| compound | space group | system | method | remark | result |
|---|---|---|---|---|---|
| reaction Ni(cyclo[CCHCHCHCH])(Cp)* → Ni(Cp)* + cyclo[CCHCHCHCH]* on Ni(111) | - | - | harmonic transition-state theory on rev-vdW-DF2 | this method missed its lab check on barriers; an adsorbate's ring lies on the surface, and has nearly left its metal; no saddle, and the path may rise further | log10 of the forward rate constant in s⁻¹ (200 °C) 4.6; log10 of the forward rate constant in s⁻¹ (300 °C) 6.0; log10 of the forward rate constant in s⁻¹ (400 °C) 7.0 |
| a bilayer of α-In2Se3-type Al2Se3 (fourfold side down) on α-In2Se3-type Al2Se3 (fourfold side up) sliding from AcBbA BaAcB to AcBbA CbBaC stacking | - | sites lettered from the bottom, anions in capitals | optB86b-vdW | not checked against measurements | lattice constant (fixed at the lone layer's) 3.761 Å |
| solid Re(C12H21N2)O3 (C12H21N2 has SMILES Cc1c(C(C)(C)C)n[n-]c1C(C)(C)C) | - | molecular crystal, space group P21/c, 4 formula units per primitive cell | rev-vdW-DF2 | this method missed its lab check on differences between like compounds; this functional's sublimation energies depend on the pseudopotentials | static sublimation energy (no vibrations) 126.8 kJ/mol; sublimation enthalpy at 298 K (estimated as the static energy minus 2RT) 121.8 kJ/mol; energy to separate the crystal into unrelaxed molecules 134.0 kJ/mol; energy change of a free molecule on relaxing from its shape in the crystal -7.2 kJ/mol |
| adsorbate-free GaN(101̄0) | - | band of the antisymmetric Ga-N stretch of N bonded to three Ga and Mo (the highest in wavenumber of 3 such; one mode per cell) at the reacting site after the step MoO2Cl2 → MoO2Cl* + Cl*, 1.0 nm² per periodic cell | DFT-PBEsol | not checked against measurements; the product may have lower forms; rough, from few k-points | infrared intensity (per cell, summed over both in-plane directions) 600 km/mol |
| the reaction SiH3Cl* → SiH2Cl* + H* on Si-terminated NiSi2(111) precovered with 5.2 CH2CHCH2 per nm² | - | 1.15 nm² cell | RPBE//rev-vdW-DF2 | the layer has a lower arrangement that the search missed; the surface itself rearranges; the layer rearranges into a higher form than its reference, and a lower one may exist; the search may have missed a lower arrangement of the layer | energy of the transition state relative to the gas-phase reactant 2.41 eV; energy of the transition state less that on the clean surface, both relative to the gas 1.65 eV |
| tetragonal Al₃Ru₂ | I4/mmm, #139 | sulfur in an interstitial position, energetically preferred site, S with 2 Al and 4 Ru neighbors | DFT (r2SCAN) | - | Bader charge of S -1.27 e; Bader volume of S 14.6 Å³ |
| the gas-phase dissociation Zr(OMe)4(NHMe2) → Zr(OMe)4 + HNMe2 | - | - | r²SCAN-D4//ωB97X-D3(BJ) | not checked against measurements | bond dissociation energy at 0 K 0.70 eV |
| cubic Y2O3 | Ia-3 | F on O's site next to Si on Y's site, charge 0, C1 symmetry, local vibrational mode: the 2nd highest of 3 | DFT (r2SCAN) | - | share of the mode's kinetic energy (on the defect's Si) 0.39; share of the mode's kinetic energy (on an O 1.70 Å from the defect's Si, the higher in share of 2 such) 0.25; share of the mode's kinetic energy (on an O 1.70 Å from the defect's Si, the lower in share of 2 such) 0.24; share of the mode's kinetic energy (on an O 1.71 Å from the defect's Si) 0.04; angle of the motion from a ⟨110⟩ direction (for the defect's Si) 15 degrees |
| Si(111) slab with every first-layer Si singly terminated by Cl | - | surface Cl atom (bonded to Al of the adsorbate; 3.0 Å above the adsorbate-free surface's top heavy atom) beside reacted AlMe2(OiPr) (split into C4H10AlClO (with Cl from the slab, with no bond to the surface) and CH3 (on Si)), surface coverage 0.87 nm⁻² | HSE06 ΔSCF on r²SCAN+rVV10 geometries | its lab check passed, but had no case like this; other products may be lower | core-level Cl 2p3/2 binding energy (from the vacuum level of the adsorbate-free surface, calibrated to one measured line) 204.45 eV |
| unsupported (110) slab of rutile GeO₂ (space group P42/mnm) containing 6 cation layers | - | 2×1 cell, bare, doped with 2 N for O and 1 O vacancy per 36 Å² cell, dopants in the outermost cation layer | r²SCAN+rVV10 | not checked against measurements; the k-mesh can miss a band edge | ionisation energy (face near the dopants) 6.88 eV; ionisation energy (far face) 7.20 eV; electron affinity (face near the dopants) 5.81 eV; electron affinity (far face) 6.13 eV; calculated band gap (counting any surface states) 1.07 eV |
| In-O cleavage by aqueous HO₂⁻ (O-O bond preserved) in an In(OH)₂(H₂O)-OIn(OH)₂(H₂O) cluster representing In₂O₃ | - | explicit solvation by 3 further H2O, 1 mol dm⁻³ etchant, mechanism in which the metal first coordinates the new ligand | r²SCAN-D4/SMD//B3LYP-D4 | this method missed its lab check; the change with temperature is unreliable; the metal has fewer neighbors than in many solids, so may react far more easily than its film; the metal may hold too few waters; ωB97M-V's barriers on metals are below measured ones; forms with a further bridge, which can be much lower, were left out | log10 of the Eyring rate per bond in s⁻¹ (80 °C, 1 mol/L of etchant) 7.8 |
| amorphous oxide of Ga and Zn in the atomic ratio 2:1 | - | O atom (neighbours Ga at 1.82 Å (which has 4 O), Zn at 1.87 Å (4 O), Zn at 1.93 Å (4 O)), pristine structure from quench run 7, 1 eV line broadening, absolute energy scale set by the measured peak of ZnO | r²SCAN with half a core hole | not checked against measurements; a learned potential made the glass | peak cross-section of the O K-edge absorption (1st of 3 peaks) 1.27 Mb; peak cross-section of the O K-edge absorption (2nd of 3 peaks) 1.15 Mb; peak cross-section of the O K-edge absorption (3rd of 3 peaks) 0.61 Mb |